First-principles data

Task: estimate the HSE06 result for B substituting for Si in FeSi-type ruthenium monosilicide.
Answer: shortest B–Ru separation, defect charge -1 2.24 Å and magnitude of the B displacement from its lattice site for defect charge -1 0.15 Å